First-principles data

the CoCrO₄(110) surface (space group Cmcm, #63) (8.9 Å film) was studied in r2SCAN+rVV10, where its calculated E_gap equals 1.02 eV.

The (001) surface of Nb3WMo2 (space group Imma) (6.8 Å film) was studied in DFT-r2SCAN, where its calculated E_gap equals 0.00 eV.

Within HSEsol+SOC, the (110) surface of Zr2Pt2GaBi (space group I-42d) (6.7 Å film) is found to have a calculated E_gap of 0.00 eV.

Within DFT-PBEsol, Hf₂Zr₄CoIn₂ (space group Amm2, #38) is found to have a calculated E_gap of 0.00 eV.

Within DFT-HSE06, the (110) surface of Rb2RhCo2S4 (space group Fmmm) (4.9 Å film) is found to have a calculated E_gap of 1.36 eV.

TaSnSe₂ (space group P6₃/mmc, #194) was studied in DFT-HSE06, where its calculated E_gap equals 0.00 eV.

Mg₇ScRh₂Ag₆ (space group I4mm, #107) was studied in PBEsol+DMFT, where its calculated E_gap equals 0.00 eV.

Within DFT-HSE06, the (010) surface of SrSb2 (space group P21/m) (6.5 Å film) is found to have a calculated E_gap of 0.00 eV.

Within DFT-HSE06, the MgHg₂Se₃(100) surface (space group Imm2, #44) (6.5 Å film) is found to have a calculated E_gap of 2.07 eV.

the ordered BaSe₀.₅Te₀.₅(100) surface (space group Pmmn, #59) (11.9 Å film) was studied in HSEsol, where its calculated E_gap equals 2.10 eV.

Within DFT (LDA), the (100) surface of Sc6CN2 (space group C2/m) (20.6 Å film) is found to have a calculated E_gap of 0.00 eV.

Within DFT-r2SCAN, the (110) surface of AgCuSn (space group F-43m) (8.6 Å film) is found to have a calculated E_gap of 0.00 eV.

Within PBE0, TiSnSi₂O₈ (space group Pmmm, #47) is found to have a calculated E_gap of 3.72 eV.

Within DFT-HSE06, the TlSbF₆(100) surface (space group C2/m, #12) (7.6 Å film) is found to have a calculated E_gap of 5.78 eV.

Fe₅Co₄Ge (space group C2/m, #12) was studied in DFT-PBEsol, where its calculated E_gap equals 0.00 eV.

CrRh₃ (space group P6̄m2, #187) was studied in HSE03, where its calculated E_gap equals 0.00 eV.

Within DFT-HSE06, YSc₂Al₃N₆ (space group P2/m, #10) is found to have a calculated E_gap of 1.86 eV.

Within DFT-HSE06, the MgLaCu₂(101̄0) surface (space group P6₃/mmc, #194) (11.9 Å film) is found to have a calculated E_gap of 0.00 eV.

La₄PoTe₃ (space group Pm3̄m, #221) was studied in WC, where its calculated E_gap equals 0.00 eV.

Within optB88-vdW, the (100) surface of Mg5In2Ga (space group I4/mmm) (4.5 Å film) is found to have a calculated E_gap of 0.00 eV.

the HfSnSe₂Te₂(010) surface (space group C2/m, #12) (7.7 Å film) was studied in DFT-HSE06, where its calculated E_gap equals 0.28 eV.

The (100) surface of GdZnAsO (space group P4/nmm) (3.9 Å film) was studied in DFT-HSE06, where its calculated E_gap equals 1.54 eV.

AgAu3Sn (space group Cm) was studied in DFT-PBEsol, where its calculated E_gap equals 0.00 eV.

A two-dimensional structure of TiS₂I₂ (space group P1̄, #2) (1 layer) was studied in HISS, where its calculated E_gap equals 2.14 eV.

PtTa₂S₆ (space group C2/m, #12) was studied in SCAN+rVV10, where its calculated E_gap equals 0.00 eV.

Within DFT-HSE06, BeCdHgS₃ (space group P3m1, #156) is found to have a calculated E_gap of 1.87 eV.

the Y₆Al₂N(111) surface (space group Fm3̄m, #225) (11.0 Å film) was studied in DFT-HSE06, where its calculated E_gap equals 0.00 eV.

The (100) surface of La2ReO5 (space group I4/m) (8.9 Å film) was studied in optPBE-vdW, where its calculated E_gap equals 0.79 eV.

Within PBEsol+DMFT, Fe2SiGe (space group P21) is found to have a calculated E_gap of 0.00 eV.

Within OFR2, a two-dimensional structure of ZrSn₃Se₈ (space group P2/m, #10) (2 layers) is found to have a calculated E_gap of 0.37 eV.

The (101) surface of Cu2SiSe4 (space group I-42m) (18.9 Å film) was studied in DFT-HSE06, where its calculated E_gap equals 0.00 eV.

Within DFT-r2SCAN, the (110) surface of PtNi2CuAl4 (space group P4mm) (4.1 Å film) is found to have a calculated E_gap of 0.00 eV.